DFT results

compound	case	method	principal component of A(¹⁴N) with the smallest absolute value [MHz]	¹⁴N principal hyperfine coupling constant (middle by magnitude) [MHz]	¹⁴N HFC tensor principal value of greatest magnitude [MHz]	core-polarization contribution to the ¹⁴N isotropic hyperfine coupling constant [MHz]
2H-AlN	Ca$_{Al}$–Hf$_{Al}$ complex, charge +1, spin 1/2, about C1 symmetry, nucleus: N with 3 Al at 1.90 to 1.94 Å and 1 Ca at 2.19 Å, with the most spin	DFT-HSE06	-11.1	-11.2	96.1	-35.6